Calculated properties

Crystal & Symmetry & Method & Compression modulus [GPa] \\
\hline
N5 P1 Y3 & No. 140 & r2SCAN & 167 \\